DFT results

According to GGA-PBE, ordered Cd$_{0.5}$Mg$_{0.25}$Zn$_{0.25}$S$_{0.5}$Se$_{0.5}$ [Fmm2, #42] (-1.6% [010] uniaxial strain) has a lattice parameter along the a axis of 8.293 Å, a b lattice parameter of 8.228 Å, a length of lattice vector c of 11.90 Å, a ρ of 4.388 g/cm^3, a mean nearest-neighbour distance of 2.470 Å and a minimum first-shell distance around Se of 2.479 Å.
At the rev-vdW-DF2 level, Fe3SSe2 [P4/nmm] (+1.6% biaxial strain in the (001) plane) shows a density of states N(E) averaged over approximately E$_{F}$ ± 0.4 eV of 0.698 states/eV per atom, a highest spin moment of any atom of 0.005 μ_B, a strain energy of 4.635 meV per atom and a ⟨σ$_{∥}$⟩ (tension positive) of 2.743 GPa.
At the LDA level, TaB2 [P6/mmm] (on the lattice of VB2) shows a density of states N(E) averaged over approximately E$_{F}$ ± 0.2 eV of 0.221 states/eV per atom and an avg. Fermi velocity v$_{F}$ of 11.56 10⁵ m/s.
At the LDA level, 1T-HfSe2 [P-3m1] (-1% biaxial strain in the (0001) plane) shows a strain energy of 2.497 meV per atom and a ⟨σ$_{∥}$⟩ (tension positive) of -1.457 GPa.